Task: estimate the DFT-r2SCAN result for Ir1 Mn1 Pt6 (C2/m, No. 12).
Answer: average Bader charge of Mn 1.11 e, average Bader charge of Ir 0.16 e and average Bader charge of Pt -0.21 e

Task: estimate the r²SCAN+U result for SrFePoO6 (C2).
Answer: electron effective mass me* at 22° to [101] 1.6 m0, electron effective mass along [010] 3.9 m0 and electron effective mass me* at 22° to [10−1] 5.0 m0

Task: estimate the DFT-r2SCAN result for Ta4W3Cr (P4/mmm).
Answer: mean atomic volume 16.4 Å³/atom

Task: estimate the DFT-r2SCAN result for Ca2 Ni3 Ru1 Si4 (P-4m2, No. 115).
Answer: R at λ = 450 nm 48 %, R at λ = 550 nm 56 %, R at λ = 633 nm 61 % and R at λ = 650 nm 62 %

Task: estimate the DFT-r2SCAN result for Fe1 Ga1 Ni4 (C2/m, No. 12).
Answer: elastic tensor component C44 113 GPa, elastic tensor component C55 76.1 GPa, elastic tensor component C66 68.1 GPa, elastic tensor component C15 -29.3 GPa, elastic tensor component C25 -24.7 GPa and elastic tensor component C35 46.2 GPa

Task: estimate the DFT-r2SCAN result for Co1 Y1 (Pnma, No. 62).
Answer: worst-axis resistivity scaling figure of merit ρ0 × λ 53.2 ×10⁻¹⁶ Ω m²

Q: What does DFT-r2SCAN give for Ti4C2PSe (P-6m2)?
A: The bulk modulus B is 184 GPa.

Task: estimate the r²SCAN+rVV10 shifted to the HSE06 gap result for As2 K5 Li1 (P6_3/mmc, No. 194).
Answer: refractive index perpendicular to the c axis at 589 nm 2.72 and refractive index nc at 589 nm 3.10